DFT results

According to HSE06@PBE, In6Se3Te2S [Cm] has a calculated band gap of 0.85 eV. According to PBE+D3(BJ), ZnPbSe2 [R3m] has a hole conductivity effective mass (directional harmonic mean) of 0.394 mₑ. At the GGA-PBEsol level, AlBP2 [C2/m] shows a smallest interatomic separation of 1.933 angstrom. According to DFT-LDA, Ru2VTa (110) [P4/mmm] (slab thickness = 10.3 Å) (remark: doubtful: it includes the strain energy of another functional's geometry) has a surface energy of 3.07 J/m^2. According to r²SCAN, H_i× in Pt3NaB [P6/mmm] (supercell of 30 atoms) has a density of electronic states g(E) within roughly 0.4 eV on either side of the Fermi level of 0.263 states/eV per atom. According to GGA-PBEsol, an ultrathin sheet of ScSbSTe2 [R3m] (1 layer thick) (remark: doubtful: it includes the strain energy of another functional's geometry) has a cleavage energy of 0.33 J/m^2. At the DFT-LDA level, an ultrathin sheet of Mo2S3Se [P2_1/m] (1 layer thick) (remark: doubtful) shows an IP of 5.80 eV. According to RPBE, Nb2P2SeS [Imm2] has a density of electronic states g(E) within roughly 0.4 eV on either side of the Fermi level of 0.507 states/eV per atom. At the GGA-PBEsol level, Al_V in vanadium(IV) oxide(R) (substituted fraction x = 1/8) shows a density of electronic states g(E) within roughly 0.4 eV on either side of the Fermi level of 0.494 states/eV per atom, a spin polarization near the Fermi level of 72.31 %, a net magnetic moment of the simulation cell (spin only) of 5.964 μB and a largest local magnetic moment (spin contribution) of 1.015 μB. According to rev-vdW-DF2, GeMg2Se3 (11-20) [P-3m1] (slab thickness = 7.9 Å) has an EA of 3.86 eV. According to BLYP, Au substituting for Ni (site 1 of 2) in Ni2HfTiO6 [R3] (1 in 8) (remark: doubtful: it includes the strain energy of another functional's geometry) has a substitution energy E_sub of 3.36 eV. According to DFT-LDA, zinc-blende GaSb [F-43m] has a bulk elastic modulus of 54 GPa. In the lab, it shows a bulk modulus of 56 GPa (zincblende).